| crystal | symmetry | system | functional | result | experimental value |
|---|---|---|---|---|---|
| Li2AgIn | F-43m, #216 | - | PBE | density 5.47 g/cc; energy relative to competing phases -34 meV per atom; cohesive energy 2.31 eV/atom; Fermi-level density of states 0.33 per eV per atom | - |
| K2SrCdSb2 | Pmc2_1, #26 | - | r2SCAN+rVV10 | mean atomic volume 33.1 Å³ per atom | - |
| Tl2CO3 | R32, #155 | - | HSE06 | computed bandgap 3.52 eV | - |
| MnHPO4 | Cm, #8 | - | r2SCAN+U | mean atomic volume 12.2 Å³ per atom | - |
| K4Li2Sc4S9 | P3m1, #156 | spin-paired calculation | r2SCAN | ΔEf -1.90 eV/atom | - |
| Li8O(BO3)2 | P-1, #2 | - | r2SCAN | mean atomic volume 8.4 Å³ per atom | - |
| K3Fe2F7 | I4/mmm, #139 | - | r2SCAN+U | ΔEf -2.82 eV/atom | - |
| K6MgSi8 | R-3, #148 | start: r²SCAN | GW (G₀W₀@r2SCAN) | computed bandgap 2.77 eV | - |
| Ba11Gd4O17 | R-3m, #166 | - | r2SCAN | density 6.63 g/cc; energy relative to competing phases 36 meV per atom; cohesive energy 5.75 eV/atom | - |
| CrN | P6_3/mmc, #194 | - | PBE | rigidity modulus 231 GPa; tensile modulus 540 GPa | CrN (Fm-3m): Young's modulus 400 GPa (298 K) |
| D03-type V3Al | - | - | r2SCAN | net magnetic moment μ 0.00 μ_B/atom | - |
| Sc4Pt6Ga7 | Im-3m, #229 | - | r2SCAN | ΔEf -0.82 eV/atom | - |